Simulation summary

A15 V3Sn (Pm-3n) was studied in SCAN+rVV10, where its average DOS within approximately ±0.4 eV of the Fermi level equals 1.252 states/eV per atom.